DFT results

| crystal | symmetry | system | method | remark | result |
|---|---|---|---|---|---|
| Mn2Fe3Co5 | P4/mmm, tetragonal | - | DFT-PBEsol | - | electronic density of states near the Fermi level (within about 0.2 eV) 1.381 states/eV per atom; spin polarization near the Fermi level 24.40 %; maximum local spin moment 2.111 Bohr magnetons |
| TiHg | P4/nmm, tetragonal | - | AM05 | doubtful: it includes the strain energy of another functional's geometry | formation enthalpy -0.2 eV atom⁻¹ |
| BeAs2 | C2/c | +1.6% biaxial strain in the (001) plane | DFT-HSE06 | - | calculated minimum direct band gap 1.018 eV; harmonic mean of the directional hole effective masses 0.216 m₀; strain energy 4.369 meV/atom; mean biaxial stress (tension positive) 2.310 GPa |
| B2 IrAl | Pm-3m | - | WC | - | calculated band-gap energy 0.0 eV |
| Ca2AsI | P3m1, trigonal | +2.25% shear strain between [0001] and [1-100] | DFT-r2SCAN | doubtful | harmonic mean of the directional hole effective masses 1.085 m₀ |
| Al2B2N3As | Imm2, orthorhombic | - | rev-vdW-DF2 | - | V/N 12 Å3/atom |
| Ba2ZnP2 | Cmc21, orthorhombic | - | DFT-PBEsol | - | formation enthalpy -0.9 eV atom⁻¹ |
| YZrNO2 | I212121 | - | DSH | - | calculated band-gap energy 3.9 eV |
| VCuAl | P4/nmm, tetragonal | -1.5% biaxial strain in the (100) plane | DFT-r2SCAN | - | cell parameter along the c axis 8.309 Å; crystal density 5.999 g cm⁻³; average nearest-neighbor distance 2.500 Å; minimum distance from Al to its nearest neighbors 2.531 Å; longest center-to-vertex distance in the Al coordination polyhedron 3.119 Å; lattice strain perpendicular to the (100) planes 1.678 % |
| HfTaCoSi2 | I-4m2, tetragonal | - | DFT-PBEsol | - | frequency of the lowest Γ-point optical mode (negative values denote imaginary frequencies) -105.7 cm⁻¹ |
| Mo2C | Pbcn | - | DFT-PBEsol | - | V/N 12 Å3/atom |
| Co4PtRh3 | R3m, rhombohedral | at 5 GPa | DFT-r2SCAN | - | net magnetization 1.2 μB per atom |
| M'-LuTaO4 | P2/c, monoclinic | +1.5% biaxial strain in the (010) plane | DFT-HSE06 | - | calculated minimum direct band gap 5.931 eV; median optical excitation energy 10.48 eV |
| Hf5NbAl2C4 | P3m1, trigonal | - | DFT-r2SCAN | - | calculated band-gap energy 0.0 eV |
| Fe2TlS3 | Cmcm | - | PBEsol+DMFT | - | maximum dynamically screened moment of a d shell in the paramagnetic state 0.523 Bohr magnetons; maximum instantaneous local moment of a d shell 1.913 Bohr magnetons; quasi-particle mass in units of the bare band mass 1.642 |
| ZnCuAg3 | Cm | - | PET-MAD-S 1.6 (machine-learned potential) | - | frequency of the lowest Γ-point optical mode (negative values denote imaginary frequencies) 64.57 cm⁻¹ |